Calculated properties

Q: What does HSE06 give for the (101) surface of Mg4GaSn [P4/mmm] (3.8 Å film)?
A: The work function is 3.7 eV.

Task: estimate the SevenNet-l3i5 (machine-learned potential) result for Rh3Cu5 [Cmmm].
Answer: θD^el 290.8 K

Q: What does r2SCAN give for La2YScO6 [Pm]?
A: The calculated largest energy gap near the Fermi level is 4.183 eV and the calculated gap between the highest occupied and lowest unoccupied levels is 4.183 eV.

Q: What does LDA give for a mercury-for-silver substitution in chalcopyrite AgAlS2 (substituted fraction x = 1/8) (remark: doubtful: it includes the strain energy of another functional's geometry)?
A: The energy of substitution is 1.3 eV.

Q: What does PBEsol give for A15 V3Ni?
A: The bulk modulus B is 218 GPa.

Q: What does r2SCAN+D3(BJ) give for CaCuF6 [R-3]?
A: The DOS near EF (about ±0.4 eV) is 0.348 states/eV per atom, the spin polarization near the Fermi level is 98.81 % and the maximum site-projected spin moment is 0.658 μB.

Q: What does r2SCAN+D3(BJ)-ATM give for a sulfur-for-tellurium substitution in stannite-type Cu2ZnSiTe4 (substituted fraction x = 1/16)?
A: The energy of substitution is -0.6 eV.

Task: estimate the r2SCAN result for the (11-20) surface of Ti4SnPN2 [P-6m2] (7.8 Å film).
Answer: mean NN distance 2.181 Å, geometric slab thickness excluding atomic radii 6.865 Å and smallest interatomic separation 1.957 Å

Q: What does HSE06+D3(BJ) give for a neutral Sn interstitial in SnPtS4 [P-3m1] (36-atom cell) (remark: doubtful)?
A: The net spin magnetization integrated over the cell is 0.500 μB and the maximum site-projected spin moment is 0.027 μB.

Q: What does PBEsol give for a film with its surfaces parallel to the (110) planes of ZrTiCu (t ≈ 9 Å, outermost Cu atoms replaced with Au)?
A: The net magnetization is 0.3 μB per atom.

Q: What does BLYP give for a gallium-for-indium substitution (site 2 of 2) in InBP2 [R3m] (substituted fraction x = 1/8)?
A: The DOS near EF (about ±0.4 eV) is 0.066 states/eV per atom.

Q: What does HSE12s give for a palladium-for-cobalt substitution (11-fold site) in CaCo6As4 [P-6m2] (substituted fraction x = 1/18)?
A: The DOS near EF (about ±0.4 eV) is 0.323 states/eV per atom.